Computed values

Task: estimate the PBEsol ΔSCF on r²SCAN+rVV10 geometries result for an N atom (in C8H25MoN4; bonded to 2 C and Mo; one of 2 alike) of reacted Mo(NMe2)4 (turned into C8H25MoN4 (with H from the slab, on O)) on OH-terminated amorphous Al2O3 (7.2 OH nm⁻²) (coverage 0.90 × 10¹⁴ cm⁻²) (remark: not checked against measurements; one small patch, and a learned potential made the glass; the surface is metastable, as it has a lower form; other products may be lower).
Answer: core-level N 1s binding-energy shift (relative to N bonded to 2 C and Mo in gaseous Mo(NMe2)4) 0.78 eV

Task: estimate the r²SCAN+rVV10 result for Sc-doped wurtzite AlN with Sc on 8.33% of cation sites ((0001) thin film under -1% biaxial strain, one quasirandom Al44Sc4N48 supercell) (remark: not checked against measurements).
Answer: longitudinal acoustic velocity along c (open circuit) 10.72 km/s

Task: estimate the r²SCAN + Boltzmann transport with electron-phonon scattering result for LaPd (Cmcm) (cell edges ordered a < c < b) (remark: this method missed its lab check).
Answer: phonon-limited electrical resistivity along a at 295 K 23.6 μΩ·cm, b-axis phonon-limited resistivity at 295 K 30.5 μΩ·cm, c-axis phonon-limited resistivity at 295 K 17.3 μΩ·cm, 295 K lattice-scattering resistivity ρ_ph (harmonic mean over the three principal axes) 22.5 μΩ·cm and phonon-limited electron mean free path at 295 K, calculated as ρλ divided by the phonon-limited resistivity 5.45 nm

Q: What does ωB97X-D3(BJ) give for the transition state of the gas-phase abstraction Ir(MeCp)(chd) + O → Ir(cyclo[C(CH2)CHCHCHCH])(chd) + OH (triplet path; chd: 1,3-cyclohexadiene)?
A: The breaking C–H bond length is 1.21 Å, the order of the breaking carbon-hydrogen bond from Mayer analysis is 0.69, the forming O–H bond length is 1.34 Å and the MBO(O···H) for the bond being formed is 0.34.

Q: What does HSE06 + Boltzmann transport with a constant mean free path give for Ca2Pd2Ge (Fdd2) (r2SCAN cell and atomic positions, with b > a > c) (remark: not checked against measurements)?
A: The [ρ(B) − ρ(0)]/ρ(0) (orbital, B ⊥ J, mean of three axes, Bλ = 100 T nm) is 5.5 %, the [ρ(B) − ρ(0)]/ρ(0) (orbital, B ⊥ J, mean of three axes, Bλ = 1000 T nm) is 190 %, the orbital contribution to the longitudinal magnetoresistance at Bλ = 100 T nm, averaged over x, y and z is 2.0 % and the orbital contribution to the longitudinal magnetoresistance at Bλ = 1000 T nm, averaged over x, y and z is 22 %.

Q: What does rev-vdW-DF2 give for an ordered monolayer of the phosphonic acid C8H19O3P (R-PO(OH)2 → RPO3H* + ½ H2, R = octyl) on bare TiN(100) (3.2 molecules per nm², 2 per cell) (remark: this kind of calculation missed its lab check; such changes were mostly too negative)?
A: The WF shift vs. uncoated substrate is 0.32 eV.

Task: estimate the CCSD(T)//ωB97X-D3(BJ) result for dissociative attachment of an electron to an isolated Cu(OAc) molecule yielding OAc⁻ and atomic Cu (remark: not checked against measurements).
Answer: E_th (thermochemical, 0 K) 0.44 eV

Task: estimate the transition-state theory on optB88-vdW//r²SCAN+rVV10 result for the reaction Hf(NEtMe)4 → Hf(NEtMe)3* + NEtMe* (Hf(NEtMe)4 = tetrakis(ethylmethylamido)hafnium) at a full inhibitor layer of aniline (bound by aniline → C6H6N* + ½ H2; 1.9 per nm²) on Ru(0001) (clean surface) (cell footprint 1.57 nm², gas pressure set to 10 Pa) (remark: not checked against measurements; with estimated vibrations).
Answer: log10 of the rate constant from the adsorbed state in s⁻¹ at 250 °C -6.6

Q: What does RPBE//rev-vdW-DF2 give for Al(N(CH3)2)F2/Al3Ta(110) (Al-terminated) (remark: the same calculation in rev-vdW-DF2 missed its lab check on binding energies)?
A: The harmonic Gibbs free energy of adsorption at 10 Pa and 200 °C is -0.32 eV, the harmonic Gibbs free energy of adsorption at 10 Pa and 300 °C is -0.03 eV and the harmonic Gibbs free energy of adsorption at 10 Pa and 400 °C is 0.25 eV.

Task: estimate the r2SCAN meta-GGA result for an O atom (bonded to 3 In; to 3 In and 1 Zn without the defect; 1.48 Å from the defect) at interstitial H (charge +1; as a hydroxyl; nearest metals Zn at 2.3 Å, In at 2.6 Å, Ga at 2.7 Å, In at 2.7 Å and In at 2.9 Å) in amorphous multicomponent oxide with In, Ga and Zn cations in a mole ratio of 4:1:1 (remark: such values missed their lab check; a learned potential made the glass; includes a lasting rearrangement of the glass; the sign means little, as η is near 1).
Answer: ¹⁷O quadrupolar coupling constant C_Q 3.85 MHz and asymmetry η_Q of the quadrupole coupling tensor 0.90

Q: What does r²SCAN+SOC + Boltzmann transport with a constant mean free path give for C14 Laves phase KPb2 (structure optimized with r2SCAN) (remark: the same calculation in r2SCAN missed its lab check)?
A: The apparent charge-carrier density from the modulus of the mean Hall constant at 295 K is 5.21 ×10²² cm⁻³ and the Hall mobility at 295 K normalized to a 1 nm mean free path is 0.438 cm²/(V s).

Task: estimate the DFT (PBEsol) result for ThCr2Si2-type LaPd2As2 (structure optimized with r2SCAN).
Answer: a-axis ρ₀λ figure of merit in the constant-mean-free-path approximation 21.9 ×10⁻¹⁶ Ω m², ρ₀λ product along c (constant mean free path approximation) 13.3 ×10⁻¹⁶ Ω m² and resistivity times electron mean free path (same λ for all states, from the directional mean of the conductivity) 18.1 ×10⁻¹⁶ Ω m²

Q: What does LAK with a full core hole on r²SCAN geometries give for an O atom (neighbours Ga at 1.83 Å (which has 4 O), Zn at 2.07 Å (4 O), Zn at 2.07 Å (3 O), In at 2.14 Å (6 O); 3.06 Å from the defect) at an O vacancy (charge +2; the missing O was bonded to 1 In, 1 Ga and 1 Zn; nearest metals Zn at 2.1 Å, In at 2.5 Å, Ga at 3.0 Å, Ga at 3.1 Å and Ga at 3.5 Å) in non-crystalline InGaZnO4 formed by cooling at 270 kelvin per picosecond (1 eV line broadening, absolute energy scale set by the measured peak of ZnO) (remark: not checked against measurements; a learned potential made the glass)?
A: The O K-edge XANES peak height (absolute cross section, peak 1 of 3) is 1.09 Mb, the O K-edge absorption cross section at the 2nd of 3 peaks is 0.99 Mb and the O K-edge absorption cross section at the 3rd of 3 peaks is 0.59 Mb.

Q: What does binary-encounter-Bethe (BEB) theory on Hartree-Fock orbitals with an ωB97M-V threshold give for gaseous AlH2(NH2) (name: amidodihydridoaluminium) (remark: not checked against measurements)?
A: The k_iz (Maxwellian, T_e = 2 eV) is 1.8e-16 m³/s, the k_iz (Maxwellian, T_e = 3 eV) is 1.5e-15 m³/s, the k_iz (Maxwellian, T_e = 5 eV) is 9.9e-15 m³/s and the k_iz (Maxwellian, T_e = 10 eV) is 4.9e-14 m³/s.

Task: estimate the PBE0-D3(BJ)//ωB97X-D3(BJ) result for gas-phase dissociative attachment (e + FeO(OH)2 → OH⁻ + FeO(OH)) (remark: not checked against measurements; the double hybrid and the other functionals disagree; a ground state's spin is unsure).
Answer: E_th (thermochemical, 0 K) 1.24 eV

Q: What does r²SCAN on r²SCAN+rVV10 geometries give for a vacuum-separated HfO2 (010) slab containing 6 cation planes and constructed from the non-centrosymmetric orthorhombic structure (space group Pca2_1) (polar axis ∥ c, surface O-to-F exchange (2 F per O) at a coverage of 2 exchanged O per 26 Å² on each face) (remark: not checked against measurements)?
A: The surface energy (mean of both faces, relative to the crystal and free HF and H2O at 0 K) is -1.19 J/m^2, the relative energy (references: monoclinic P21/c bulk, free HF and free H2O, 0 K) is -265.2 meV per cation, the relative energy of the parent bulk polymorph, referenced to bulk monoclinic P21/c is 61.7 meV per cation, the reaction energy relative to the bare film per O replaced by 2 F, consuming HF and releasing H2O (negative if favorable) is -2.690 eV and the absolute electrostatic potential energy difference between the vacuum regions on either side of the slab is 0.00 eV.

Q: What does HSE06 ΔSCF give for a Ga atom (bonded to 1 H at 1.78 Å and 4 N at 1.98 to 2.02 Å; bonded to the added H; 4.0 Å into the GaN from the interface at the N face (000-1) of GaN) at interstitial H (charge -1; 4.6 Å into the GaN from the interface at the N face (000-1) of GaN) in a stack of SiO2/GaN (polar faces) (remark: atoms' shifts narrowly missed their lab check; one small model of the interface)?
A: The XPS binding-energy shift of Ga 2p from the same atom's defect-free value is -0.74 eV.

Task: estimate the r²SCAN+rVV10 result for a neutral Ge atom on Ga's site in clean Ga-adatom GaN(0001)-(2×2) surface (1.05 nm² surface cell) (remark: the polar slab has an unscreened field).
Answer: Bader charge of the Ge atom (in an adatom's place) -0.25 e, Bader charge of the Ge atom (in the top atomic layer (a site that bears an adatom)) 1.13 e, Bader charge of the Ge atom (in the top atomic layer (a threefold site)) 1.43 e, Bader charge of the Ge atom (in the third atomic layer) 2.07 e and Bader charge of the Ge atom (in the fifth atomic layer) 2.06 e

Task: estimate the ωB97X-D3(BJ) result for gaseous WCp(CO)(NO)⁺ (doublet, cation of: carbonyl(cyclopentadienyl)(nitrosyl)tungsten).
Answer: Hirshfeld spin population on the carbonyl ligand 0.16 and Hirshfeld spin population on the nitrosyl ligand -0.28

Task: estimate the rev-vdW-DF2 result for H2* → 2 H* on Co(0001) (remark: this method missed its lab check; a stray imaginary mode, so a lower structure may lie near; it probably has a faster way to split; DFT didn't follow the whole path).
Answer: activation energy from the adsorbed reactant 0.29 eV and saddle-point energy with respect to the gaseous reactant 0.00 eV

Task: estimate the one-shot HSE06 on r²SCAN+rVV10 orbitals and geometries result for an unsupported 6-cation-layer ZrO2 (112) slab cleaved from the tetragonal P42/nmc phase (hkl relative to a 3.6 Å × 3.6 Å × 5.2 Å cell, unpassivated, symmetry enforced) (remark: not checked against measurements; keeps its phase only while its symmetry is held; the k-mesh can miss a band edge).
Answer: average bulk-based EA of the two surfaces 1.23 eV

Task: estimate the r²SCAN + Kubo-Greenwood on PBEsol geometries result for vacancies created by randomly removing N atoms in tantalum(III) nitride (P-6m2) (11.8 defects per 100 lattice sites, i.e. 24% of the N sublattice, static lattice, directionally averaged) (remark: not checked against measurements; unreliable and perhaps mostly an artifact, as the method gives even the perfect crystal a sizable resistivity; the host has few or slow carriers, so it may be off severalfold).
Answer: ρ_0 550 μΩ·cm and residual electrical resistivity normalized by defect concentration 47 μΩ cm per % of sites

Q: What does r2SCAN meta-GGA give for an O atom (bonded to 4 In; 3.65 Å from the defect) at an O vacancy holding one H (charge +1; as H on metal; the missing O was bonded to 3 In; nearest metals In at 1.9 Å, In at 2.0 Å, In at 2.9 Å, In at 3.6 Å and In at 3.7 Å) in amorphous In2O3 (a-In2O3) (remark: such values missed their lab check; a learned potential made the glass; the sign means little, as η is near 1)?
A: The ¹⁷O quadrupolar coupling constant C_Q is -1.67 MHz and the asymmetry η_Q of the quadrupole coupling tensor is 0.91.

Task: estimate the transition-state theory on r²SCAN+rVV10 result for the reaction Si-CH3 + NH3 → Si-NH2 + CH4 of one molecule with one Si-CH3 bond in organosilicate glass (SiCOH) with one methyl group to each Si (modelled as Si22C22O33H66) (at one 1.85 Å bond picked as typical, with the attacked Si bonded to 3 O and 1 C, and the leaving C to 3 H and 1 Si at angles of 110°, 111° and 112° to the bond) (remark: not checked against measurements; the glass is a bond-switching model; may be several orders of magnitude too high; no tunnelling or back reaction).
Answer: log10 rate coefficient (s⁻¹, molecule already at the bond, 25 °C) -21.4 and log10 of the reaction rate per bond in s⁻¹ at 25 °C, in equilibrium with the gas at 1 bar -31.7

Task: estimate the RPBE ΔSCF on r²SCAN+rVV10 geometries result for an O atom (in C5MoO5; bonded to C, and to Mo of the surface; O-C 1.25 Å, O-surface Mo 2.17 Å) of reacted Mo(CO)6 (split into C5MoO5 (on Mo and O) and CO (on Mo)) on (110) surface of molybdenum with a 2×1 superstructure of oxygen in threefold hollows at half-monolayer coverage (coverage 0.89 × 10¹⁴ cm⁻²) (remark: its lab check passed, but had no case like this; other products may be lower).
Answer: E_B(O 1s) (E_F = 0, calibrated to one experimental line) 530.93 eV

Q: What does RPBE//r²SCAN+rVV10 give for the etch step *Mg + *OH + HCl(g) → *Mg-Cl + H2O(g) (HCl turning OH into H2O) on hydroxylated MgO(111), with 13.1 bridging OH per nm² (0.91 nm² surface cell) (remark: not checked against measurements; a barrierless path may exist; a higher saddle may lie on the way; the saddle covers only a later part of the step; the saddle covers only part of the step; the saddle may be that of another motion)?
A: The reverse barrier from the adsorbed products is 0.13 eV.

Task: estimate the r²SCAN-D4//ωB97X-D3(BJ) result for cleavage of the AsF2–H bond in gas-phase AsHF2 (remark: not checked against measurements).
Answer: ΔE_diss(0 K) 2.77 eV

Task: estimate the r²SCAN+rVV10 result for the reaction Ta(NtBu)(NMe2)3 → Ta(NtBu)(NMe2)2* + NMe2* (Ta(NtBu)(NMe2)3 = (tert-butylimido)tris(dimethylamido)tantalum) on W(110) (clean surface) (1.13 nm² supercell).
Answer: Ta–N separation at the saddle point for the bond that breaks 3.12 Å and lower bound on the imaginary frequency of the transition state 48 cm-1

Q: What does HSE06 hybrid DFT give for Cr on the Ga site in monoclinic gallium sesquioxide (gallium site having 4 oxygen neighbours, mean distance 1.84 Å, excess of spin-up over spin-down worth 1 μB at charge +2 and 2 μB at charge +1, charge +1 relaxed to a metastable form) (remark: such values missed their lab check)?
A: The ΔE_rel at q = +2, initial geometry q = +1 is 1.13 eV, the mean number of phonons emitted (Huang–Rhys factor) on relaxing in charge state +2 from the charge +1 geometry is 22, the effective phonon energy at charge +2, +2/+1 configuration coordinate is 46 meV, the ΔE_rel at q = +1, initial geometry q = +2 is 1.22 eV, the mean number of phonons emitted (Huang–Rhys factor) on relaxing in charge state +1 from the charge +2 geometry is 24 and the effective phonon energy at charge +1, +2/+1 configuration coordinate is 47 meV.

Q: What does r2SCAN meta-GGA give for O on N's site in a stack of amorphous ZrO2 between TiN(001) electrodes with 5.2 more O per nm² (at interface 1 in the electrode's terminating plane, bound to 5 Ti, defect density 8.6×10¹³ per cm²) (remark: one site in one model)?
A: The length of the shortest bond formed by the O atom, with Ti is 2 Å and the Bader charge on O is -1.34 e.

Q: What does LAK ΔSCF on r²SCAN geometries give for a Ga atom (neighbours O at 1.81, 1.82, 1.87 and 1.87 Å; nearest metal In at 3.00 Å) in amorphous multicomponent oxide with In, Ga and Zn cations in a mole ratio of 3:1:1 (pristine, quenched model 3) (remark: not checked against measurements; a learned potential made the glass)?
A: The Ga 2p core-level binding energy shift relative to the Ga average in the defect-free film is -0.09 eV.

Task: estimate the LDA on r²SCAN+rVV10 geometries result for a hexagonal wurtzite GaN(0001) slab between the N-terminated (111) surfaces of two NbN electrodes shorted together (monodomain ferroelectric 8 cation layers thick, rocksalt-structured NbN strained to be commensurate with it, sharp interfaces) (remark: not checked against measurements).
Answer: out-of-plane electric field in the film (negative when opposite to the polarization) -2.0 MV/cm